Simulation summary

NiGa (P213) by r²SCAN => volumetric mass density 8.72 g/cc, energy relative to competing phases 7 meV per atom, E_coh 4.14 eV per atom, density of states at the Fermi level 0.34 per eV per atom
hexagonal K2BaAu3Sb3 (P63/mcm) by r²SCAN+rVV10 => volumetric mass density 7.00 g/cc, E_coh 3.29 eV per atom, density of states at the Fermi level 0.48 per eV per atom
orthorhombic ScPtGe (Pnma) by r²SCAN => volumetric mass density 9.97 g/cc, energy relative to competing phases -90 meV per atom, E_coh 5.68 eV per atom, density of states at the Fermi level 0.37 per eV per atom
orthorhombic Cs2AgNbTe4 (Fddd) by r²SCAN+rVV10 => volumetric mass density 5.06 g/cc, energy relative to competing phases -17 meV per atom, E_coh 3.51 eV per atom
RaIF (P4/nmm) by r²SCAN => volumetric mass density 6.55 g/cc, energy relative to competing phases -70 meV per atom, E_coh 4.34 eV per atom
KNaO (P4/nmm) by r²SCAN => volumetric mass density 2.67 g/cc, energy relative to competing phases 2 meV per atom, E_coh 2.85 eV per atom
Rb2SnCl6 (Fm-3m) by r²SCAN+rVV10 => volumetric mass density 3.32 g/cc, energy relative to competing phases -162 meV per atom, E_coh 3.28 eV per atom
hexagonal Ca3As2P (P-62m) by r²SCAN+rVV10 => volumetric mass density 3.30 g/cc, energy relative to competing phases -1 meV per atom, E_coh 4.01 eV per atom
rhombohedral C2Cl6 (hexachloroethane) (R-3) by optB86b-vdW => volumetric mass density 2.24 g/cc, energy relative to competing phases -5 meV per atom
orthorhombic KTh2Te6 (Amm2) by r²SCAN+rVV10 => volumetric mass density 6.57 g/cc, energy relative to competing phases -33 meV per atom, E_coh 4.49 eV per atom, density of states at the Fermi level 0.09 per eV per atom
tetragonal YPt2B2C (yttrium platinum borocarbide) (I4/mmm) by GGA-PBE => volumetric mass density 10.91 g/cc, energy relative to competing phases 83 meV per atom, E_coh 6.55 eV per atom, density of states at the Fermi level 0.40 per eV per atom
monoclinic Li2ZrF6 (lithium hexafluorozirconate) (C2/c) by r²SCAN => volumetric mass density 3.98 g/cc, energy relative to competing phases 37 meV per atom, E_coh 5.22 eV per atom
Mg2GeS4 (Pnma) by r²SCAN => volumetric mass density 2.87 g/cc, energy relative to competing phases -38 meV per atom, E_coh 3.90 eV per atom
trigonal MgIn2 (P-3m1) by r²SCAN => volumetric mass density 5.75 g/cc, energy relative to competing phases 46 meV per atom, E_coh 2.23 eV per atom, density of states at the Fermi level 0.35 per eV per atom
PbTaS2 (R-3m) by r²SCAN => volumetric mass density 8.42 g/cc, E_coh 5.06 eV per atom, density of states at the Fermi level 0.402 per eV per atom
ZrGa3 (I4/mmm) by r²SCAN => volumetric mass density 7.25 g/cc, energy relative to competing phases 12 meV per atom, E_coh 4.06 eV per atom, density of states at the Fermi level 0.26 per eV per atom